Calculated properties

## Ag2GeSSe2 (Cmc21, orthorhombic), substitutional Si impurity at the Ge site (SiGe), 1 in 6
r²SCAN results
energy of substitution: -0.68 eV

## (110) CuMgP surface (F-43m, cubic), 4.1 Å film
PBEsol results
VBM depth below vacuum: 3.35 eV

## (100) La3Mn2N5 surface (Immm, orthorhombic), 7.2 Å film
r²SCAN results
remark: not the ground state
calculated Eg: 0.00 eV

## Ti2Pt2Cu2InAl (P-4m2)
r²SCAN results
lattice parameter along the a axis: 4.339 Å
cell parameter along the c axis: 6.393 Å

## Li8NbO6 (R-3, rhombohedral)
PBEsol results
remark: doubtful: a missing or small moment may come from starting with too little spin, or none
electronic density of states near the Fermi level (within about 0.4 eV): 0.408 states/eV per atom

## Y2RuNi3Si4 (P-4m2)
HSE06 results
electronic density of states near the Fermi level (within about 0.4 eV): 0.281 states/eV per atom

## (11-20) GaIO6Pb surface (P312, trigonal), 7.8 Å film
optPBE-vdW results
remark: doubtful: it includes the strain energy of another functional's geometry
specific surface energy: 1.09 J/m2

## CdGaAsSe (R3m)
PET-OMat-S (machine-learned potential) results
bulk modulus B0: 49 GPa